Relaxed structures from a DFT study of the aqueous cleavage of the Si-Si bond of Si(OH)3-SiH2PH2 (a cluster model of phosphorus-doped silicon) by F⁻; 3 further explicit waters

They can include metastable forms and fragments. Learned potentials proposed many of the starting structures.

The reactants' complex (1 F, 13 H, 6 O, 1 P and 2 Si atoms, charge -1, singlet), relaxed in B3LYP-D4 in a continuum of water:
23
pbc="F F F"
O 0.433 0.6 -1.116
Si -0.779 -0.422 -0.657
O -2.203 0.369 -0.875
O -0.564 -0.892 0.899
Si -0.776 -2.338 -1.995
P 1.269 -3.346 -1.95
F 1.088 0.402 2.332
O 2.716 0.339 0.321
O -2.457 2.487 0.782
O 0.008 2.72 1.91
H 1.319 0.485 -0.683
H -2.356 1.159 -0.286
H 0.078 -0.39 1.494
H -1.07 -2.031 -3.422
H -1.767 -3.356 -1.545
H 1.397 -3.297 -0.535
H 1.999 -2.146 -2.169
H 3.093 -0.552 0.251
H 2.184 0.335 1.167
H -1.567 2.568 1.217
H -3.075 2.306 1.507
H 0.444 1.836 2.083
H 0.586 3.163 1.271

The products' complex (1 F, 13 H, 6 O, 1 P and 2 Si atoms, charge -1, singlet), relaxed in B3LYP-D4 in a continuum of water:
23
pbc="F F F"
O -1.159 -0.747 1.065
Si 0.133 -1.602 1.357
O 0.458 -2.812 0.279
O 1.519 -0.744 1.552
Si 0.674 1.27 -1.895
P 0.77 -0.91 -2.515
F -0.038 -2.48 2.726
O -1.36 1.792 1.603
O -2.644 -1.154 -1.09
O 1.258 1.863 2.292
H -1.304 0.806 1.372
H 0.291 1.955 2.076
H 1.444 0.199 1.848
H 1.672 1.491 -0.822
H 0.963 2.192 -3.023
H -0.109 -0.789 -3.622
H 1.968 -0.796 -3.269
H -1.515 2.24 0.758
H -0.685 1.551 -1.375
H -2.065 -1.025 -0.281
H -2.153 -1.778 -1.644
H 0.565 -2.506 -0.642
H 1.316 1.985 3.251

An intermediate (1 F, 13 H, 6 O, 1 P and 2 Si atoms, charge -1, singlet), relaxed in B3LYP-D4 in a continuum of water:
23
pbc="F F F"
O 0.766 -0.942 0.454
Si -0.648 -0.509 -0.376
O -0.171 1.177 -0.224
O -2.076 -0.252 0.502
Si -0.627 -0.464 -2.73
P 1.542 -0.839 -3.346
F -1.058 -2.243 -0.482
O -1.9 1.11 2.951
O 0.55 2.261 2.166
O 2.318 0.094 2.45
H 0.849 -1.903 0.544
H -0.802 1.788 -0.63
H -2.608 -1.056 0.594
H -0.956 0.875 -3.304
H -1.532 -1.443 -3.4
H 1.294 -1.198 -4.7
H 1.581 -2.18 -2.876
H -2.016 0.622 2.105
H -1.038 1.566 2.822
H 1.251 1.627 2.434
H 0.292 1.921 1.27
H 1.791 -0.275 1.698
H 3.197 0.265 2.079

An intermediate (1 F, 13 H, 6 O, 1 P and 2 Si atoms, charge -1, singlet), relaxed in B3LYP-D4 in a continuum of water:
23
pbc="F F F"
O 2.046 1.828 1.649
Si 1.267 1.662 0.236
O -0.336 1.563 0.503
O 1.82 0.461 -0.707
Si -2.238 0.62 -1.919
P -1.063 -1.122 -2.913
F 1.619 3.011 -0.573
O 0.731 -1.953 -0.233
O 1.589 -0.201 3.357
O -0.683 -0.856 1.915
H 1.94 1.096 2.317
H -0.791 0.028 1.501
H 1.455 -0.456 -0.551
H -3.438 -0.222 -1.511
H -2.871 1.307 -3.121
H -1.772 -1.451 -4.102
H -0.056 -0.365 -3.57
H 0.132 -2.022 -1.006
H 0.143 -1.726 0.522
H 2.244 -0.909 3.256
H 0.76 -0.562 2.965
H -0.952 1.359 -0.298
H -1.549 -1.092 2.28

A reactant or product on its own (7 H, 3 O, 1 P and 2 Si atoms, singlet), relaxed in B3LYP-D4 in a continuum of water:
13
pbc="F F F"
O -0.393 1.979 -0.287
Si -0.224 0.755 0.81
O 1.249 0.777 1.551
O -1.218 1.119 2.068
Si -0.586 -1.304 -0.241
P 0.922 -1.603 -1.924
H -0.029 1.864 -1.179
H 2.03 0.522 1.036
H -2.163 1.239 1.892
H -0.431 -2.432 0.715
H -1.947 -1.375 -0.836
H 0.741 -0.302 -2.471
H 2.048 -1.238 -1.135
